Computed values

When the gas-phase ion-pair formation e⁻ + GaMe(nBu) → Ga(nBu)⁺ + CH3⁻ + e⁻ is calculated with CCSD(T)//ωB97X-D3(BJ) (remark: not checked against measurements), the thermochemical threshold Eth(0 K) is 8.67 eV.
When the gas-phase ion-pair formation e⁻ + ScH(OMe)2 → Sc(OMe)2⁺ + H⁻ + e⁻ is calculated with CCSD(T)//ωB97X-D3(BJ) (remark: not checked against measurements), the thermochemical threshold Eth(0 K) is 8.13 eV.
When the gas-phase dissociative ionization e⁻ + NiCp(OH) → Ni(OH)⁺ + Cp + 2 e⁻ is calculated with B2GP-PLYP-D3(BJ)//ωB97X-D3(BJ) (remark: not checked against measurements), the thermochemical threshold Eth(0 K) is 11.89 eV.
We ran ωB97M-V//ωB97X-D3(BJ) on the gas-phase dissociative ionization e⁻ + Ir(C4H6) → Ir⁺ + 1,3-C4H6 + 2 e⁻ (ligand: butadiene) (remark: not checked against measurements; includes a large, rough spin-orbit shift; a ground state's spin is unsure) and found that its thermochemical threshold Eth(0 K) is 10.86 eV.
We ran r²SCAN-D4//ωB97X-D3(BJ) on the reaction MoCl5(g) + e⁻ → MoCl4(g) + Cl⁻(g) (remark: not checked against measurements) and found that its thermochemical threshold Eth(0 K) is -1.49 eV.
We ran ωB97M-V//ωB97X-D3(BJ) on the electron-induced heterolytic cleavage SiOF(OH) → SiO(OH)⁺ + F⁻ in the gas phase (remark: not checked against measurements) and found that its thermochemical threshold Eth(0 K) is 12.07 eV.
When the reaction HC3N(g) + e⁻ → H⁺(g) + NCCC⁻(g) + e⁻ (parent molecule: cyanoacetylene) is calculated with B2GP-PLYP-D3(BJ)//ωB97X-D3(BJ) (remark: not checked against measurements), the thermochemical threshold Eth(0 K) is 15.01 eV.
When the gas-phase dissociative ionization e⁻ + Mg(allyl)2 → Mg(allyl) + allyl⁺ + 2 e⁻ is calculated with ωB97M-V//ωB97X-D3(BJ) (remark: not checked against measurements), the thermochemical threshold Eth(0 K) is 10.31 eV.
We ran CCSD(T)//ωB97X-D3(BJ) on dissociative ionization of gas-phase Al(O)H by electron impact to give AlH⁺ + O + 2e⁻ (remark: not checked against measurements) and found that its thermochemical threshold Eth(0 K) is 13.50 eV.
We ran CCSD(T)//ωB97X-D3(BJ) on the electron-induced heterolytic cleavage MoHCl3 → MoCl3⁺ + H⁻ in the gas phase (remark: not checked against measurements) and found that its thermochemical threshold Eth(0 K) is 10.66 eV.
We ran PBE0-D3(BJ)//ωB97X-D3(BJ) on the gas-phase dissociative ionization e⁻ + Ir(C5Me5)(CO) → Ir(C5Me5)⁺ + CO + 2 e⁻ (remark: not checked against measurements; a ground state's spin is unsure) and found that its thermochemical threshold Eth(0 K) is 8.76 eV.
We ran r²SCAN-D4//ωB97X-D3(BJ) on the gas-phase dissociative ionization e⁻ + Se(NMe2)(OH) → Se(OH)⁺ + NMe2 + 2 e⁻ (remark: not checked against measurements) and found that its thermochemical threshold Eth(0 K) is 11.15 eV.
We ran B2GP-PLYP-D3(BJ)//ωB97X-D3(BJ) on the gas-phase electron-impact dissociative ionization TiH + e⁻ → Ti⁺ + H + 2e⁻ (remark: not checked against measurements) and found that its thermochemical threshold Eth(0 K) is 8.92 eV.
When the gas-phase dissociative ionization e⁻ + SO2Cl → SO2⁺ + Cl + 2 e⁻ is calculated with PBE0-D3(BJ)//ωB97X-D3(BJ) (remark: not checked against measurements), the thermochemical threshold Eth(0 K) is 12.97 eV.
When the gas-phase dissociative electron attachment e⁻ + Cr(acac)2 → Cr(acac) + acac⁻ (acac: acetylacetonato) is calculated with B2GP-PLYP-D3(BJ)//ωB97X-D3(BJ) (remark: not checked against measurements), the thermochemical threshold Eth(0 K) is 2.71 eV.
When the gas-phase dissociative ionization e⁻ + SeMeCl → SeMe⁺ + Cl + 2 e⁻ is calculated with ωB97M-V//ωB97X-D3(BJ) (remark: not checked against measurements), the thermochemical threshold Eth(0 K) is 11.46 eV.